Simulation summary

With SevenNet-0 (machine-learned potential), we obtain for ordered Ti4Al2.5Ga0.5 (Immm) a formation enthalpy of -0.36 eV per atom.

With r²SCAN, we obtain for La4YIn5 (P4/mmm) a formation enthalpy of -0.64 eV per atom.